DFT results

## SrCaIr$_2$Si$_2$ (P4mm)
r2SCAN results
calculated E$_g$: 0.0 eV

## BiInSeS$_2$ (P2$_1$/m)
r2SCAN+rVV10 results
Bader partial charge averaged over Bi sites: 1.30 e
Bader partial charge averaged over In sites: 1.32 e
Bader partial charge averaged over Se sites: -0.78 e
Bader partial charge averaged over S sites: -0.92 e

## La$_5$AgSi$_3$ (P-62m)
r2SCAN results
heat of formation: -0.6 eV atom⁻¹

## Ca$_3$GaAs$_3$ (Pnma)
r2SCAN results
energy above the ground-state hull: 0.0 meV per atom
atomisation energy per atom: 3.73 eV atom⁻¹
theoretical density: 4.01 g/cm^3
measured: density 4.02 g/cm³ (orthorhombic, calculated from X-ray cell)

## CaYAuGa (P4mm)
r2SCAN results
d$_{NN}$(Y–Au): 3.03 Å
d$_{NN}$(Y–Ga): 3.08 Å
d$_{NN}$(Ca–Au): 3.20 Å

## HgC$_4$N$_3$H$_5$Cl$_2$ (P2$_1$/m)
r2SCAN+rVV10 results
conduction-band density-of-states effective mass: 1.1 m₀
conduction band effective density of states N$_c$ at 300 K: 2.9e+19 cm^-3
energy separation to the next conduction band: 0.03 eV
valence-band hole effective mass: 1.7 m₀
valence-band density-of-states effective mass: 2.6 m₀
300 K effective density of valence-band states N$_V$: 1.1e+20 cm^-3

## ScIr$_2$Ga (Fm-3m)
r2SCAN results
reflection dip wavelength λ$_{dip}$: 440 nm
reflectance R(λ$_{dip}$): 35 %

## AgPb2IBr4 (C2/m)
r2SCAN+rVV10 shifted to the HSE06 gap results
n at 589 nm along the indicatrix axis 25° from the crystallographic c axis: 2.45
RI at 589 nm (vibration direction 48° from a): 2.68
index of refraction for b-polarized light (589 nm): 2.69

## Y$_2$Ni$_3$Si$_5$ (Ibam)
r2SCAN results
Bader partial charge averaged over Y sites: 1.68 e
Bader partial charge averaged over Ni sites: -0.83 e
Bader partial charge averaged over Si sites: -0.17 e

## KNaTeBr$_6$ (P312)
r2SCAN+rVV10 results
magnitude of the Na quadrupole coupling constant: 0.455 MHz
highest Na NQR frequency: 0.228 MHz
EFG tensor eigenvalue V$_{zz}$ for Te: 0.35 ×10²¹ V/m²
Te-site field-gradient asymmetry parameter: 0.00
EFG tensor eigenvalue V$_{zz}$ for Br: 39.1 ×10²¹ V/m²
Br-site field-gradient asymmetry parameter: 0.14

## BiAuF$_8$ (P2$_1$/m)
r2SCAN+rVV10 results
elastic constant C$_{44}$: 12.4 GPa
elastic constant C$_{55}$: 19.9 GPa
elastic constant C$_{66}$: 14.3 GPa
elastic constant C$_{15}$: 3.7 GPa
elastic constant C$_{25}$: -3.5 GPa
elastic constant C$_{35}$: 4.1 GPa

## ScPtGe (P-62m)
r2SCAN results
ρλ along the worst axis: 59.1 ×10⁻¹⁶ Ω m²

## Li$_4$NdTm$_3$Se$_8$ (R-3m)
r2SCAN shifted to the HSE06 gap results
real part of the refractive index at 589 nm with the electric field perpendicular to c: 2.70
refractive index along the c axis at 589 nm: 2.54

## RbIn$_2$PuI$_6$ (R3)
r2SCAN+rVV10 results
d$_{NN}$(Pu–I): 3.09 Å
d$_{NN}$(In–I): 3.39 Å
d$_{NN}$(Rb–I): 3.54 Å

## FrCu$_3$S$_2$ (P-3m1)
r2SCAN+rVV10 shifted to the HSE06 gap results
long-wavelength refractive index: 2.19
clamped-ion dielectric permittivity ε(∞): 4.80
index of refraction n for 589 nm light: 2.38
long-wavelength Δn: 0.247
birefringence Δn at 589 nm: 0.409
V-number: 6.5

## Ca4LaO(BO3)3 (Cm)
r2SCAN + spin-orbit coupling results
r2SCAN band gap with spin-orbit coupling: 4.95 eV